Within r2SCAN+rVV10, CsNa2YCl6 in R3 is found to have a splitting of the top two valence bands of 0.00 eV.
BiTiBO5 in C2/c was studied in r²SCAN, where its splitting of the top two valence bands equals 0.82 eV.
Within r2SCAN+rVV10, K2MgP2S6 in P2_1/c is found to have a splitting of the top two valence bands of 0.06 eV.
Within r2SCAN+rVV10, K2IF in P4/nmm is found to have a splitting of the top two valence bands of 0.00 eV.